{"formula": "gaseous MoCl2(OEt)", "case": "name: dichloro(ethoxo)molybdenum", "xc": "ωB97M-V//ωB97X-D3(BJ)", "molybdenum 4d content of the orbital containing the added electron in the relaxed negative ion [%]": 67, "chlorine 3p content of the orbital containing the added electron in the relaxed negative ion [%]": 16, "oxygen 2p content of the orbital containing the added electron in the relaxed negative ion [%]": 5, "molybdenum 5s content of the orbital containing the added electron in the relaxed negative ion [%]": 4, "fraction of the relaxed anion's excess-electron orbital outside the occupied free-atom shells [%]": 5, "rms radius of the anion orbital holding the extra electron after geometry relaxation [Å]": 1.6}
{"formula": "m-hafnia", "case": "Ru dopant on a Hf site (Ru_Hf), total magnetic moment 3 μB for q = +1 and 2 μB for q = 0", "xc": "DFT-HSE06", "remark": "the host also self-traps holes; such energies were too low in their lab check", "vertical emission energy for recombination of a valence band hole with the defect in charge state 0 [eV]": 1.00, "vertical absorption energy for exciting a valence band electron to the defect at charge +1 [eV]": 2.62}
{"formula": "β-ZrF4 (100) surface", "case": "top Zr atom (originally bonded to 6 F) carrying 4 NMe2 (the surface has 4 F fewer), in-plane supercell area: 1.54 nm2", "xc": "r2SCAN+rVV10", "remark": "a state may be metastable", "Zr Bader charge [e]": 2.48, "total Bader charge of the ligands [e]": -2.00, "distance the Zr atom is displaced outwards [Å]": 1.79, "minimum Zr-surface bond length [Å]": 2.24, "remaining back-bond count of the Zr atom to the surface": 2}
{"formula": "low-density non-crystalline InGaZnO4 (mass density 4.75 g/cm³)", "case": "H atom (neighbours In at 1.70 Å (which has 3 O); nearest O at 3.18 and 3.24 Å; H at 2.27 Å) at an O vacancy holding two H (charge 0; as two H on metals; the missing O was bonded to 2 In and 1 Ga; nearest metals Ga at 1.9 Å, In at 2.3 Å, In at 2.3 Å, In at 3.5 Å and Zn at 4.0 Å)", "xc": "LAK on r2SCAN geometries", "remark": "such values missed their lab check, which had only other elements; a learned potential made the glass", "²H quadrupole coupling C_Q (eQV_zz/h) [MHz]": 0.070, "EFG asymmetry parameter η": 0.01}
{"formula": "CoSi", "sg": "P213", "case": "free-standing 0.66 nm thick (100) film, 12 atomic layers, both faces Co/Si-terminated and cut 0.87 Å above the next Co/Si layer, with 5.2 H atoms/nm² adsorbed in an ordered layer on the top face", "xc": "RPBE on rescaled r2SCAN geometries", "Fermi-level DOS normalized per conductor atom [states/(eV atom)]": 0.791}
{"formula": "interstitially dissolved C at the 61.9° Σ17 asymmetric boundary between (1 -5 5) and (-7 -1 1) grain faces in bcc Mo", "case": "site at rank 41 of 64 in descending stability according to a machine-learned interatomic potential, solute atoms per area 0.71 nm⁻²", "xc": "PBEsol + Landauer transport", "remark": "the same calculation in r2SCAN missed its lab check on pure metals' clean boundaries; may depend on the cell's size", "solute contribution to the specific grain boundary resistance [fΩ m²]": 0.041, "resistance-area product [fΩ m²]": 0.940, "⟨R⟩ for electrons impinging from the (1 -5 5) grain [%]": 52.7, "⟨R⟩ for electrons impinging from the (-7 -1 1) grain [%]": 55.1, "Landauer conductance per unit cross-sectional area [×10¹⁵ S/m²]": 0.5734}
{"formula": "fourth transition state in the aqueous cleavage of the Si-O bond of Si(OSiH3)F2-OSiH3 (a cluster model of SiO2) by water (helped by ethylenediamine)", "case": "3 further explicit waters, etchant at 1 mol/L, associative path; at this point: Si-O breaks", "xc": "ωB97M-V/SMD//B3LYP-D4", "Wiberg index of the scissile Si–O bond to the leaving group": 0.20, "IAO charge on the central Si atom [e]": 1.94, "leaving O atom charge (IAO) [e]": -1.03}
{"formula": "a-InGaO (In:Ga = 1:1)", "case": "O atom (bonded to 2 In and 1 Ga; 3.00 Å from the defect) at interstitial H (charge -1; as a hydroxyl; nearest metals Ga at 2.5 Å, Ga at 2.5 Å, Ga at 2.5 Å, In at 2.5 Å and Ga at 3.1 Å)", "xc": "LAK on r2SCAN geometries", "remark": "such values missed their lab check; a learned potential made the glass; metals trap two of the electrons, and in HSE06 such forms are almost never as stable as charge +1; includes a lasting rearrangement of the glass", "¹⁷O quadrupole coupling C_Q (eQV_zz/h) [MHz]": 3.97}
{"formula": "thermal ALD of RhSi on silicon-terminated RhSi(011) (MnP structure type, b < a < c) with Rh(CH2CHCH2)3 as the precursor followed by SiH3Cl as the co-reactant", "case": "doses: 10 Pa for 2 s then 100 Pa for 10 s, with 5 s purges", "xc": "a mean-field microkinetic model on r2SCAN+rVV10//rev-vdW-DF2 (worse than guessing on published processes)", "remark": "this model missed its lab check; growth from the precursor alone may be false; the precursor already loosens a ligand as it lands; the model has no sink for the precursor's carbon, so any that stays limits growth; no sign that the precursor is stable; some by-products' volatility is assumed", "upper temperature limit of the ALD window (scanned from 50 to 400 °C) [°C]": 350}
{"formula": "gas-phase reaction LaCl3(NH3) → LaCl3 + NH3", "xc": "PBE0-D3(BJ)", "initial-state La-N bond length for the ligand that is lost [Å]": 2.603, "total bond order to the leaving ligand (Wiberg-Mayer analysis)": 0.41, "relaxed stretching force constant of the bond being broken [N/m]": 71, "atoms-in-molecules (AIM) charge on the leaving ligand in the reactant [e]": 0.09, "De to unrelaxed fragments [kJ/mol]": 126}
{"formula": "amorphous SiO2 with 4.1 OH per nm²", "case": "RuO4 adsorbed on a full inhibitor layer of 1,2,4-triazole (bound by triazole + OH* → C2H2N3* + H2O; 3.4 per nm²), less one molecule per cell,, 1.45 nm² cell", "xc": "transition-state theory on r2SCAN+rVV10", "remark": "not checked against measurements; one patch of a glass that a learned potential made; the slab has a lower form; with estimated vibrations", "activation energy for molecular desorption from the Arrhenius equation at 250 °C [eV]": 0.43, "log10 of the prefactor of molecular desorption in s⁻¹ at 250 °C": 15.4, "log10(k_des/s⁻¹) for molecular desorption at 150 °C": 10.3, "log10(k_des/s⁻¹) for molecular desorption at 250 °C": 11.3, "log10(k_des/s⁻¹) for molecular desorption at 350 °C": 11.9}
{"formula": "4H-silicon carbide", "case": "interstitial Fe atom (Fe_i), 4H polytype, charge 0, spin 1, about C3v symmetry, nucleus: C with 1 Fe at 1.83 Å and 4 Si at 1.84 to 2.05 Å, 1.83 Å from the atom with the most spin", "xc": "DD-PBE0 on HSE06 geometries", "carbon-13 contact hyperfine coupling [MHz]": -2.77, "axial component b of the carbon-13 hyperfine tensor (A∥ = a + 2b) [MHz]": -4.78, "atomic spin population (Voronoi partitioning) [electrons]": 0.264}
{"formula": "Ti (titanium)", "sg": "P6_3/mmc", "case": "Co substituting for Ti at an ⟨a⟩-type edge dislocation on the prismatic plane, Burgers vector b = 1/3⟨11-20⟩, dislocation line ∥ [0001], glide plane (1-100), defect spacing along the line 9.2 Å", "xc": "RPBE on PBEsol geometries", "remark": "the same calculation in r2SCAN missed its lab check in other metals", "binding energy to the dislocation (positive = attractive) [eV]": 1.10}
{"formula": "the gas-phase dissociative electron attachment e⁻ + SiH2(NCO) → SiH(NCO) + H⁻", "xc": "r2SCAN-D4//ωB97X-D3(BJ)", "remark": "not checked against measurements", "0 K thermochemical threshold energy [eV]": 2.08}
{"formula": "gas-phase dissociative electron attachment e⁻ + ZnEt(SMe) → ZnEt + SMe⁻", "xc": "r2SCAN-D4//ωB97X-D3(BJ)", "remark": "not checked against measurements", "0 K thermochemical threshold energy [eV]": 1.53}
{"formula": "gaseous SnH2Me", "case": "name: dihydrido(methyl)tin", "xc": "ωB97M-V//ωB97X-D3(BJ)", "tin 5p content of the orbital containing the added electron in the relaxed negative ion [%]": 62, "tin 5s content of the orbital containing the added electron in the relaxed negative ion [%]": 21, "hydrogen 1s content of the orbital containing the added electron in the relaxed negative ion [%]": 10, "carbon 2p content of the orbital containing the added electron in the relaxed negative ion [%]": 6, "rms radius of the anion orbital holding the extra electron after geometry relaxation [Å]": 2.0}